Crystal  Space group  Case  Functional  Remark  Energetic preference for the best step site over the best terrace site (positive for accumulation at steps) [eV]  Step energy change Δβ per unit length (Mg moved from terrace to step) [meV/Å]  Base-10 logarithm of the occupation of the most favourable step site relative to the most favourable terrace site (dilute Boltzmann approximation, 25 °C)  Base-10 logarithm of the occupation of the most favourable step site relative to the most favourable terrace site (dilute Boltzmann approximation, 200 °C)  Base-10 logarithm of the occupation of the most favourable step site relative to the most favourable terrace site (dilute Boltzmann approximation, 400 °C)
Mo  Im-3m  solute Mg on the (110) surface, unreconstructed, with the step along [1-11], on the vicinal (5 4 -1) surface with terraces 11.5 Å wide, one Mg per 8.1 Å of step  RPBE on rescaled PBEsol geometries  the same calculation in r2SCAN+rVV10 missed its lab check  0.36  -43  6.1  3.8  2.7